Computed values

With DFT (r2SCAN), we obtain for CuPt$_2$Sr$_4$ (R$\bar{3}$m) a nearest-neighbour Sr–Pt distance of 3.17 Å and a nearest-neighbour Sr–Cu distance of 3.19 Å.
Calculations on CaPd3Bi3 (C2/m) with DFT (r2SCAN) yield a nearest-neighbour Pd–Bi distance of 2.78 Å and a nearest-neighbour Ca–Pd distance of 2.83 Å.